Simulation summary

Compound, Symmetry, System, Theory, Remark, Isotropic hyperfine constant a(²⁹Si) [MHz], Anisotropic HF interaction constant b for ²⁹Si (defined by A∥ = a + 2b) [MHz]
Si-I, -, "substitutional Sn atom adjacent to the Co interstitial (Sn_Si–Coᵢ), charge +1, spin 1, about C2v symmetry, nucleus: Si with 4 Si at 2.36 to 2.39 Å and 1 Co at 2.70 Å, 2.7 Å from the atom with the most spin", PBEsol on HSE06 geometries, the isotropic part lacks core polarization, -4.61, 1.01
4H-SiC, P6₃mc, "Cl incorporated on the C sublattice adjacent to Sc incorporated on the Si sublattice (Cl_C–Sc_Si), 4H polytype, charge -1, spin 1/2, on the hexagonal site of C and the quasi-cubic site of Si, about C1 symmetry, nucleus: Si with 4 C at 1.88 to 1.89 Å and 1 Si at 2.63 Å, 2.63 Å from the atom with the most spin", HSE06, "rough, as it's sensitive to the k-mesh; the isotropic part lacks core polarization", -42.1, -1.50